BiP [P2/m, no. 10], neutral bismuth vacancy defect (v_Bi), 32-atom cell, Bi-rich; r²SCAN+SOC (remark: doubtful: it includes the strain energy of another functional's geometry); energy of formation: 1.46 eV
Ba3MgTaNbO9 [P3m1, no. 156], neutral barium vacancy defect (v_Ba) (site 1 of 3), 30-atom cell, from the pure elements; HSE06 (remark: doubtful: it includes the strain energy of another functional's geometry); energy of formation: 10.40 eV
LiBaInCl6 [P312], neutral H interstitial, 27-atom cell, from the pure elements; WC (remark: doubtful: it includes the strain energy of another functional's geometry); energy of formation: 1.33 eV
ZrPt3Se5Te3 [P3m1, no. 156], neutral selenium vacancy defect (v_Se) (site 3 of 5), 36-atom cell, from the pure elements; rVV10; energy of formation: 1.71 eV
Cd2HgZn3S6 [Pm], neutral Hg-on-Cd antisite (site 2 of 2), 24-atom cell, from the pure elements; PBEsol; energy of formation: 0.90 eV
AuAg4In7 [Amm2, no. 38], neutral boron at an interstitial site (B_i), 24-atom cell, from the pure elements; TM (remark: doubtful: it includes the strain energy of another functional's geometry); energy of formation: 1.66 eV
ordered Hf0.6Zr0.4S1.8Se0.2 [P3m1, no. 156], neutral selenium self-interstitial (Se_i), 45-atom cell, from the pure elements; rVV10; energy of formation: 1.67 eV
ordered Hf0.5Zr0.5Se1.5Te0.5 [P-3m1, no. 164], neutral hafnium vacancy defect (v_Hf), 36-atom cell, from the pure elements; HSE06+D3(BJ) (remark: doubtful: it includes the strain energy of another functional's geometry); energy of formation: 9.03 eV
Sc4CoZnGa2 [R-3m, no. 166], neutral zinc on the cobalt site (Zn_Co), 32-atom cell, from the pure elements; vdW-DF-cx (remark: doubtful: it includes the strain energy of another functional's geometry); energy of formation: -0.55 eV
In2AlN3 [P3m1, no. 156], neutral aluminum vacancy defect (v_Al) (site 2 of 2), 36-atom cell, from the pure elements; PBEsol; energy of formation: 8.06 eV
Y5Ni2As [Fmmm], neutral Y interstitial, 32-atom cell, from the pure elements; r2SCAN; energy of formation: 3.43 eV
BaPdSbO6 [P312, no. 149], neutral palladium self-interstitial (Pd_i), 27-atom cell, from the pure elements; HSE06 (remark: doubtful: it includes the strain energy of another functional's geometry); energy of formation: -4.51 eV
Nb3W [R-3m, no. 166], neutral tungsten vacancy defect (v_W), 32-atom cell, Nb-rich; HSE06 (remark: doubtful: it includes the strain energy of another functional's geometry); energy of formation: 3.66 eV
Ti2Ir2Co2ZnAl [P-4m2, no. 115], neutral zinc on the titanium site (Zn_Ti) (site 1 of 2), 32-atom cell, from the pure elements; optPBE-vdW (remark: doubtful: it includes the strain energy of another functional's geometry); energy of formation: 1.39 eV
Ca3Sc2HfAs6 [C2/m, no. 12], neutral scandium vacancy defect (v_Sc), 36-atom cell, from the pure elements; HSE06 (remark: doubtful: it includes the strain energy of another functional's geometry); energy of formation: 4.08 eV
Cd4MnSe4Te [I-4, no. 82], neutral tellurium on the selenium site (Te_Se), 30-atom cell, from the pure elements; r²SCAN+rVV10 (remark: doubtful: it includes the strain energy of another functional's geometry); energy of formation: 0.46 eV
Ti5NbCN5 [P3m1, no. 156], neutral carbon on the nitrogen site (C_N) (site 1 of 5), 48-atom cell, from the pure elements; LDA (remark: doubtful: it includes the strain energy of another functional's geometry); energy of formation: 2.37 eV
Cr3HfTi2N6 [P3m1, no. 156], neutral nitrogen vacancy defect (v_N) (site 5 of 6), 48-atom cell, from the pure elements; PET-OMat-S (machine-learned potential); energy of formation: 2.61 eV
Y5ZrSb6 [C2/m], neutral Y interstitial, 36-atom cell, from the pure elements; HSE06 (remark: doubtful: it includes the strain energy of another functional's geometry); energy of formation: 2.93 eV
CeNi9Si2 [I41/amd, no. 141], neutral silicon on the nickel site (Si_Ni) (10-fold site), 24-atom cell, from the pure elements; r2SCAN; energy of formation: -0.70 eV
FePt2Ni [P4mm], neutral Pt vacancy (next to 4 Ni and 8 Pt), 32-atom cell, from the pure elements; r2SCAN; energy of formation: 1.54 eV
Sr5Pd2Ag [Fmmm, no. 69], neutral nitrogen at an interstitial site (N_i), 32-atom cell, from the pure elements; HSE06 (remark: doubtful: it includes the strain energy of another functional's geometry); energy of formation: -0.42 eV
Bi2Sb4Se4Te5 [P1], neutral Sb vacancy (site 2 of 4), 30-atom cell, from the pure elements; r²SCAN+D3(BJ)-ATM (remark: doubtful: it includes the strain energy of another functional's geometry); energy of formation: 1.54 eV
GeSiC [P1, no. 1], neutral germanium vacancy defect (v_Ge) (site 1 of 4), 48-atom cell, from the pure elements; HSE06 (remark: doubtful: it includes the strain energy of another functional's geometry); energy of formation: -0.64 eV